Calculated properties

BaNb₂O₁₁P₂ (R3̄c, no. 167) / r2SCAN / lattice thermal conductivity along the most conductive direction at 300 K (BTE, r2SCAN) 1.70 W/(m K)
ZrGe₂O₆ (P4₂/mnm, no. 136), temperature: 300, grain: 20 / r2SCAN+rVV10 / lattice thermal conductivity along the most conductive direction at 300 K (BTE, r2SCAN) 11.37 W/(m K) / directionally averaged lattice thermal conductivity κl at 300 K for a monoisotopic composition (Peierls–Boltzmann equation, r2SCAN) 10.07 W/(m K) / four-phonon (4ph) share of scattering among the phonons responsible for heat transport at 300 K from the Peierls–Boltzmann equation in r2SCAN 3.8 % / phonon mean free path at 50% cumulative lattice thermal conductivity at 300 K (BTE, r2SCAN) 14.2 nm / lattice thermal conductivity along the a axis at 300 K from the Boltzmann transport equation with r2SCAN 9.15 W/(m K) / κL along b at 300 K (r2SCAN, phonon BTE) 9.15 W/(m K)
Sb2OSe2 (C2/m) / r2SCAN+rVV10 / lattice thermal conductivity along the most conductive direction at 300 K (BTE, r2SCAN) 4.56 W/(m K)
SnZrO₄ (P2/c, no. 13), temperature: 300, grain: 20 / r2SCAN / lattice thermal conductivity along the most conductive direction at 300 K (BTE, r2SCAN) 14.43 W/(m K) / directionally averaged lattice thermal conductivity κl at 300 K for a monoisotopic composition (Peierls–Boltzmann equation, r2SCAN) 12.97 W/(m K) / four-phonon (4ph) share of scattering among the phonons responsible for heat transport at 300 K from the Peierls–Boltzmann equation in r2SCAN 2.7 % / phonon mean free path at 50% cumulative lattice thermal conductivity at 300 K (BTE, r2SCAN) 50.0 nm / lattice thermal conductivity along the a axis at 300 K from the Boltzmann transport equation with r2SCAN 14.30 W/(m K) / κL along b at 300 K (r2SCAN, phonon BTE) 10.26 W/(m K)
zinc-blende magnesium sulphide / r2SCAN+rVV10 / lattice thermal conductivity along the most conductive direction at 300 K (BTE, r2SCAN) 41.91 W/(m K)
BaNb8O14 (Pbam) / r2SCAN / lattice thermal conductivity along the most conductive direction at 300 K (BTE, r2SCAN) 7.88 W/(m K)
wurtz-kesterite ZnAg₂SiS₄ / r2SCAN / lattice thermal conductivity along the most conductive direction at 300 K (BTE, r2SCAN) 0.63 W/(m K) / directionally averaged lattice thermal conductivity κl at 300 K for a monoisotopic composition (Peierls–Boltzmann equation, r2SCAN) 0.61 W/(m K) / four-phonon (4ph) share of scattering among the phonons responsible for heat transport at 300 K from the Peierls–Boltzmann equation in r2SCAN 26.2 % / phonon mean free path at 50% cumulative lattice thermal conductivity at 300 K (BTE, r2SCAN) 17.0 nm / lattice thermal conductivity along the a axis at 300 K from the Boltzmann transport equation with r2SCAN 0.62 W/(m K) / κL along b at 300 K (r2SCAN, phonon BTE) 0.61 W/(m K)
Al₃AgAs₂Te₂ (P4̄m2, no. 115) / r2SCAN / lattice thermal conductivity along the most conductive direction at 300 K (BTE, r2SCAN) 3.78 W/(m K)